First-principles data

r2SCAN+rVV10 run on K2MnHf2Se6 (C2/m) finished: DOS effective mass md* of the conduction band = 2.0 m0, NC (300 K) = 6.9e+19 cm⁻³, energy separation to the next conduction band of the same spin = 0.01 eV, hole effective mass = 3.1 m0, hole DOS effective mass = 7.9 m0, effective valence band density of states (300 K) = 5.5e+20 cm⁻³
DFT-r2SCAN run on strontium tellurate (SrTeO4) (I4_1/a, #88) finished: DOS effective mass md* of the conduction band = 0.49 m0, NC (300 K) = 8.7e+18 cm⁻³, energy separation to the next conduction band = 1.82 eV, hole effective mass = 8.4 m0, hole DOS effective mass = 15 m0, effective valence band density of states (300 K) = 1.5e+21 cm⁻³
DFT-r2SCAN run on margarosanite (Ca2PbSi3O9) finished: DOS effective mass md* of the conduction band = 1.5 m0, NC (300 K) = 4.4e+19 cm⁻³, energy separation to the next conduction band = 0.36 eV, hole effective mass = 6.0 m0, hole DOS effective mass = 8.5 m0, effective valence band density of states (300 K) = 6.2e+20 cm⁻³
r2SCAN+U+rVV10 run on TiIBr2 (Amm2, #38) finished: DOS effective mass md* of the conduction band = 13 m0, NC (300 K) = 1.1e+21 cm⁻³, energy separation to the next conduction band of the same spin = 0.00 eV, hole effective mass = 3.3 m0, hole DOS effective mass = 7.8 m0, effective valence band density of states (300 K) = 5.5e+20 cm⁻³
DFT-r2SCAN run on BaMg2Al2N4 (Cm, #8) finished: DOS effective mass md* of the conduction band = 1.1 m0, NC (300 K) = 2.8e+19 cm⁻³, energy separation to the next conduction band = 0.30 eV, hole effective mass = 1.5 m0, hole DOS effective mass = 2.4 m0, effective valence band density of states (300 K) = 9e+19 cm⁻³
r2SCAN+rVV10 run on amidopyrine (C13H17N3O) (P2_1, #4) finished: DOS effective mass md* of the conduction band = 7.1 m0, NC (300 K) = 4.8e+20 cm⁻³, energy separation to the next conduction band = 0.08 eV, hole effective mass = 11 m0, hole DOS effective mass = 10 m0, effective valence band density of states (300 K) = 8.2e+20 cm⁻³
r2SCAN+rVV10 run on Fr2PbCl6 (Fm-3m) finished: DOS effective mass md* of the conduction band = 0.52 m0, NC (300 K) = 9.5e+18 cm⁻³, energy separation to the next conduction band = 4.93 eV, hole effective mass = 3.0 m0, hole DOS effective mass = 10 m0, effective valence band density of states (300 K) = 8.2e+20 cm⁻³
DFT-r2SCAN run on KSb(PO4)2 (R-3, #148) finished: DOS effective mass md* of the conduction band = 1.0 m0, NC (300 K) = 2.5e+19 cm⁻³, energy separation to the next conduction band = 3.34 eV, hole effective mass = 3.6 m0, hole DOS effective mass = 6.1 m0, effective valence band density of states (300 K) = 3.7e+20 cm⁻³
DFT-r2SCAN run on dicalcium iron hexahydride (Ca2FeH6) (Fm-3m, #225) finished: DOS effective mass md* of the conduction band = 2.3 m0, NC (300 K) = 9e+19 cm⁻³, energy separation to the next conduction band = 1.39 eV, hole effective mass = 20 m0, VB1–VB2 splitting = 0.00 eV
r2SCAN+rVV10 run on C12H10BiBr3N2 (P-1, #2) finished: DOS effective mass md* of the conduction band = 4.9 m0, NC (300 K) = 2.7e+20 cm⁻³, energy separation to the next conduction band = 0.10 eV, hole effective mass = 3.9 m0, hole DOS effective mass = 3.8 m0, effective valence band density of states (300 K) = 1.9e+20 cm⁻³
r2SCAN+U+rVV10 run on KCoBr2F (P2_1/m, #11) finished: DOS effective mass md* of the conduction band = 20 m0, NC (300 K) = 2.3e+21 cm⁻³, energy separation to the next conduction band of the same spin = 0.00 eV, hole effective mass = 9.2 m0, hole DOS effective mass = 8.3 m0, effective valence band density of states (300 K) = 6e+20 cm⁻³
DFT-r2SCAN run on Ta8O13(SO4)8 (R-3, #148) finished: DOS effective mass md* of the conduction band = 14 m0, NC (300 K) = 1.4e+21 cm⁻³, energy separation to the next conduction band of the same spin = 0.00 eV, E_CBM(opposite spin) − E_CBM = 0.00 eV, hole DOS effective mass = 11 m0, effective valence band density of states (300 K) = 9.6e+20 cm⁻³
r2SCAN+rVV10 run on C12H12FeN10O2 (P2_1/c, #14) finished: DOS effective mass md* of the conduction band = 7.4 m0, NC (300 K) = 5.1e+20 cm⁻³, energy separation to the next conduction band = 0.00 eV, hole DOS effective mass = 23 m0, effective valence band density of states (300 K) = 2.8e+21 cm⁻³, VB1–VB2 splitting = 0.00 eV
r2SCAN+rVV10 run on PbEu2SnTe4 (P4/mmm, #123) finished: DOS effective mass md* of the conduction band = 0.64 m0, NC (300 K) = 1.3e+19 cm⁻³, energy separation to the next conduction band of the same spin = 0.01 eV, hole effective mass = 7.4 m0, hole DOS effective mass = 7.8 m0, effective valence band density of states (300 K) = 5.5e+20 cm⁻³
r2SCAN+rVV10 run on MgF2·2H2O (C2/m, #12) finished: DOS effective mass md* of the conduction band = 0.52 m0, NC (300 K) = 9.3e+18 cm⁻³, energy separation to the next conduction band = 4.08 eV, hole effective mass = 3.0 m0, hole DOS effective mass = 7.3 m0, effective valence band density of states (300 K) = 4.9e+20 cm⁻³
DFT-r2SCAN run on AgCu2F6 (P2_1/c, #14) finished: DOS effective mass md* of the conduction band = 11 m0, NC (300 K) = 8.6e+20 cm⁻³, energy separation to the next conduction band of the same spin = 0.00 eV, hole effective mass = 8.1 m0, hole DOS effective mass = 5.7 m0, effective valence band density of states (300 K) = 3.4e+20 cm⁻³